Calculated properties

| formula | case | method | remark | oxygen K-edge photoabsorption onset (defined by σ reaching 0.25 Mb) [eV] | intensity-weighted mean energy of the O K-edge absorption (528–548 eV) [eV] | O K-edge XANES peak energy (peak 1 of 2) [eV] | O K-edge XAS peak position (peak 2 of 2) [eV] |
|---|---|---|---|---|---|---|---|
| amorphous InGaZnO₄ with a low mass density of 4.75 g cm⁻³ | O atom (neighbours In at 2.11 Å (which has 5 O), In at 2.14 Å (6 O), In at 2.17 Å (5 O), In at 2.23 Å (5 O)), defect-free melt-quenched model 3, after rearrangement to a lower-energy configuration, 1 eV broadening, energies calibrated against the measured peak of ZnO | LAK with a full core hole on r2SCAN geometries | such values missed their lab check; a learned potential made the glass | 531.52 | 538.50 | 533.4 | 539.1 |